First-principles data

Within optPBE-vdW, the (100) surface of Pb3S2Se in Immm (4.2 Å film) is found to have an EA of 3.37 eV.